First-principles data

PBE force theorem, mean field gives MnGa4 (Im-3m) (transition: Néel) a mean-field Néel temperature by the force theorem of 531 K.
PBE force theorem, mean field gives VMnP (Pnma) (transition: Néel) a mean-field Néel temperature by the force theorem of 672 K.
PBE force theorem, mean field predicts that TiTaMoO6 (P-31m) (transition: Néel) has a mean-field Néel temperature by the force theorem of 775 K.
PBE force theorem, mean field predicts that nickel oxide (NiO) (Fm-3m) (transition: Néel) has a mean-field Néel temperature by the force theorem of 820 K.